Simulation summary

r²SCAN predicts that Sc2HfIr [Cmcm] has a permittivity at 633 nm (ε1) of -0.68 and a permittivity at 633 nm (ε2) of 18.